First-principles data

formula; method; remark; energy of the defect at the boundary minus that of the same defect in bulk NiSi₂ [eV]
diffusion of the pair of substitutional Mo and a vacancy on Si sites along the Σ11 (113)[1-10] symmetric tilt grain boundary in fluorite NiSi2; RPBE; "not checked against measurements; not relaxed in its magnetic state"; -0.38